DFT results

gas-phase ligand-exchange intermediate (reactants Al(CH3)2Cl + Al(C2H5)3, products Al(C2H5)(CH3)Cl + Al(C2H5)2(CH3)), singlet state, old and new bonds both present / PW6B95-D3(BJ)//ωB97X-D3(BJ) (remark: not checked against measurements) / H − H(separated reactants) at 298 K: -96.5 kJ mol⁻¹
the reactant complex of the gas-phase abstraction Ga(C2H5)3 + H → Ga(C2H4)(C2H5)2 + H2, doublet / r²SCAN-D4//ωB97X-D3(BJ) (remark: not checked against measurements) / H − H(separated reactants) at 298 K: -93.9 kJ mol⁻¹
product complex for the gas-phase abstraction reaction TaCl5 + SiH3 → TaCl4 + SiH3Cl, multiplicity = 2 / PBE0-D3(BJ)//ωB97X-D3(BJ) (remark: not checked against measurements; strong spin-orbit coupling is left out) / H − H(separated reactants) at 298 K: -114.3 kJ mol⁻¹
post-reaction complex for the gas-phase silyl transfer IrCl3 + Si2H6 → Ir(SiH3)Cl2 + SiH3Cl, triplet electronic state / PBE0-D3(BJ)//ωB97X-D3(BJ) (remark: not checked against measurements; strong spin-orbit coupling is left out) / H − H(separated reactants) at 298 K: -195.4 kJ mol⁻¹
the reactant complex of the gas-phase reaction HfCpCl3 + cyclo[NHSiH2NHSiH2] → Hf(cyclo[NSiH2NHSiH2])Cl3 + CpH, singlet; second reactant: a molecular model of a silazane ring of two Si; surface modeled: silicon nitride / PW6B95-D3(BJ)//ωB97X-D3(BJ) (remark: not checked against measurements; a structure keeps a stray imaginary mode) / H − H(separated reactants) at 298 K: -56.4 kJ mol⁻¹
Rh(CH2CHCH2)(CO)···HCl precursor complex on the gas-phase oxidative-addition pathway to RhH(CH2CHCH2)Cl(CO), singlet spin state / ωB97M-V//ωB97X-D3(BJ) (remark: not checked against measurements) / H − H(separated reactants) at 298 K: -55.6 kJ mol⁻¹
the reactant complex of the gas-phase oxidative addition RuCl2(CO)2 + HCl → RuHCl3(CO)2, singlet / PBE0-D3(BJ)//ωB97X-D3(BJ) (remark: not checked against measurements) / H − H(separated reactants) at 298 K: -61.0 kJ mol⁻¹
product complex of the gas-phase protolysis Ir(acac)(cod) + CH3OH → Ir(CH3O)(cod) + Hacac, singlet; Hacac: acetylacetone (enol), acac: acetylacetonate, cod: 1,5-cyclooctadiene / ωB97M-V//ωB97X-D3(BJ) (remark: not checked against measurements) / H − H(separated reactants) at 298 K: 60.0 kJ mol⁻¹
the reactant complex of the gas-phase oxidative addition NbCp(CO)3 + Si2H6 → Nb(SiH3)2Cp(CO)3, singlet / PBE0-D3(BJ)//ωB97X-D3(BJ) (remark: not checked against measurements) / H − H(separated reactants) at 298 K: -102.9 kJ mol⁻¹
reactant complex of the gas-phase oxidative addition Mo(CH2CHCH2)Cp(CO) + NH3 → MoH(CH2CHCH2)(NH2)Cp(CO), singlet spin state / PW6B95-D3(BJ)//ωB97X-D3(BJ) (remark: not checked against measurements) / H − H(separated reactants) at 298 K: -112.4 kJ mol⁻¹
product complex of the gas-phase protolysis Pt(acac)2 + HI → Pt(acac)I + Hacac, singlet; Hacac: acetylacetone (enol), acac: acetylacetonate / PW6B95-D3(BJ)//ωB97X-D3(BJ) (remark: not checked against measurements) / H − H(separated reactants) at 298 K: -68.5 kJ mol⁻¹
PtCl2(CO)···Si2H6 precursor complex on the gas-phase oxidative-addition pathway to Pt(SiH3)2Cl2(CO), singlet spin state / PW6B95-D3(BJ)//ωB97X-D3(BJ) (remark: not checked against measurements) / H − H(separated reactants) at 298 K: -133.5 kJ mol⁻¹
product complex of the vapor-phase ligand redistribution Si(CH3)4 + BH3 → SiH(CH3)3 + BH2CH3, singlet spin state / r²SCAN-D4//ωB97X-D3(BJ) (remark: not checked against measurements) / H − H(separated reactants) at 298 K: -52.0 kJ mol⁻¹
an intermediate of the gas-phase ligand exchange RhCl(CO)2 + BH3 → RhH(CO)2 + BH2Cl, singlet, with both the old and the new bonds / r²SCAN-D4//ωB97X-D3(BJ) (remark: not checked against measurements) / H − H(separated reactants) at 298 K: -178.8 kJ mol⁻¹
encounter complex of Si(OCH3)3(CH2CH2CH3) and SiH(OSiH3)3 on the gas-phase pathway to Si(OCH3)2(CH2CH2CH3)(Si(OSiH3)3) and CH3OH, singlet; second reactant: a molecular model of a hydride; surface modeled: silica / r²SCAN-D4//ωB97X-D3(BJ) (remark: not checked against measurements) / H − H(separated reactants) at 298 K: -33.9 kJ mol⁻¹
an intermediate of the gas-phase ligand exchange NbCl5 + Al(N(CH3)2)3 → Nb(N(CH3)2)Cl4 + Al(N(CH3)2)2Cl, singlet, with both the old and the new bonds / r²SCAN-D4//ωB97X-D3(BJ) (remark: not checked against measurements) / H − H(separated reactants) at 298 K: -132.1 kJ mol⁻¹
pre-reactive complex in the gas-phase reaction of MoOF4 with SiF(OH)(OSiH3)2 to form MoO(OSiF(OSiH3)2)F3 and HF, singlet; second reactant: a molecular model of a silanol beside a fluoride; surface modeled: silica / ωB97M-V//ωB97X-D3(BJ) (remark: not checked against measurements) / H − H(separated reactants) at 298 K: -71.7 kJ mol⁻¹
pre-reaction complex of the gas-phase reaction HfI4 + SiH3OH → Hf(OSiH3)I3 + HI, singlet; second reactant: a molecular model of a lone silanol, in its smallest model; surface modeled: silica / PBE0-D3(BJ)//ωB97X-D3(BJ) (remark: not checked against measurements) / H − H(separated reactants) at 298 K: -59.1 kJ mol⁻¹
post-reactive complex for H2O + Si(OCH3)(OSiH3)3 → CH3OH + Si(OH)(OSiH3)3 (gas phase), singlet; second reactant: a molecular model of a methoxy group; surface modeled: silica / PW6B95-D3(BJ)//ωB97X-D3(BJ) (remark: not checked against measurements) / H − H(separated reactants) at 298 K: -26.7 kJ mol⁻¹
the reactant complex of the gas-phase abstraction Ir(EtCp)(cod) + H → Ir(cyclo[C(CHCH3)CHCHCHCH])(cod) + H2, doublet; cod: 1,5-cyclooctadiene / r²SCAN-D4//ωB97X-D3(BJ) (remark: not checked against measurements) / H − H(separated reactants) at 298 K: -1.8 kJ mol⁻¹
the reactant complex of the gas-phase reaction Al(CH3CH(CH3)O)(CH3)2 + Si(NH2)(OSiH3)3 → Al(NHSi(OSiH3)3)(CH3CH(CH3)O)(CH3) + CH4, singlet; second reactant: a molecular model of an amino group on oxide; surface modeled: silicon oxynitride / r²SCAN-D4//ωB97X-D3(BJ) (remark: not checked against measurements) / H − H(separated reactants) at 298 K: -110.3 kJ mol⁻¹
reactant complex of the gas-phase reaction Ru(chd)(CO)2 + Si(OH)3(Si(OH)3) → Ru(Si(OH)3)2(chd)(CO)2, singlet; second reactant: a molecular model of an oxygen vacancy, which is an Si-Si bond; surface modeled: silica; chd: 1,3-cyclohexadiene / ωB97M-V//ωB97X-D3(BJ) (remark: not checked against measurements) / H − H(separated reactants) at 298 K: -75.7 kJ mol⁻¹
product complex of the vapor-phase ligand redistribution NiCl2 + Al(CH3)3 → Ni(CH3)Cl + Al(CH3)2Cl, triplet electronic state / PW6B95-D3(BJ)//ωB97X-D3(BJ) (remark: not checked against measurements) / H − H(separated reactants) at 298 K: -162.3 kJ mol⁻¹
product complex of the vapor-phase ligand redistribution AlH(CH3)2 + AlCl3 → AlH(CH3)Cl + Al(CH3)Cl2, singlet spin state / PBE0-D3(BJ)//ωB97X-D3(BJ) (remark: not checked against measurements) / H − H(separated reactants) at 298 K: -166.0 kJ mol⁻¹